DFT results

PET-OMAD-S+D3(BJ) (machine-learned potential) run on As2SSe2 in R-3m, rhombohedral finished: energy of formation = -0.2 eV per atom
r²SCAN+SOC run on hafnium zirconium molybdenum nitride (HfZr2MoN4) in P-6m2, hexagonal finished: energy of formation = -1.4 eV per atom
WC run on Cs2NaLuI6 in Fm-3m (remark: doubtful: it includes the strain energy of another functional's geometry) finished: energy of formation = -1.8 eV per atom
MACE-MPA-0 (machine-learned potential) run on intermetallic LaCu in P6_3/mmc, hexagonal finished: energy of formation = -0.1 eV per atom